Calculated properties

## monoclinic La4Co2Fe2O11 [Pm]
r²SCAN results
formation energy: -2.6 eV/atom

## trigonal RbTl2Bi3Te6 [P-3m1]
r²SCAN+rVV10 results
formation energy: -0.5 eV/atom